Computed values

Compound & Symmetry & Case & Method & Electronic DOS in a window of about ±0.2 eV centered on the Fermi energy [states/eV per atom] \\
\hline
AlGeSc(100) & C2/m & 4.1-Å-thick slab & DFT-PBEsol & 0.543 \\